{"formula": "AgGaCl₄", "sg": "P4̄2c", "xc": "HSE06 hybrid DFT", "calculated minimum direct energy gap [eV]": 4.69}
{"formula": "PdAsP", "sg": "Cc", "xc": "HSE06 hybrid DFT", "calculated minimum direct energy gap [eV]": 1.20}
{"formula": "Ba₂MgF₆", "sg": "I4/mmm", "xc": "HSE06 hybrid DFT", "calculated minimum direct energy gap [eV]": 9.03}
{"formula": "KNbO3", "sg": "P63/mmc", "xc": "HSE06 hybrid DFT", "calculated minimum direct energy gap [eV]": 2.88}
{"formula": "CaGeN2", "sg": "I-42d", "xc": "HSE06 hybrid DFT", "calculated minimum direct energy gap [eV]": 4.03}
{"formula": "Pb3O2(CO3)", "sg": "Pna21", "xc": "HSE06 hybrid DFT", "calculated minimum direct energy gap [eV]": 3.59}
{"formula": "In₂ZrBr₃Cl₃", "sg": "P1", "xc": "r2SCAN+rVV10", "calculated minimum direct energy gap [eV]": 2.76}
{"formula": "Li₃AlF₆", "sg": "Fm3̄m", "xc": "HSE06 hybrid DFT", "calculated minimum direct energy gap [eV]": 8.99}
{"formula": "LiAlCl₄", "sg": "I4̄", "xc": "r2SCAN+rVV10", "calculated minimum direct energy gap [eV]": 6.54}
{"formula": "Cs2NaTlF6", "sg": "Fm-3m", "xc": "HSE06 hybrid DFT", "calculated minimum direct energy gap [eV]": 5.66}
{"formula": "KCo₄(PO₄)₃", "sg": "Pnnm", "xc": "r2SCAN+U", "calculated minimum direct energy gap [eV]": 3.48}
{"formula": "Na₂Lu₂B₂TeO₁₀", "sg": "P2₁/c", "xc": "HSE06 hybrid DFT", "calculated minimum direct energy gap [eV]": 5.08}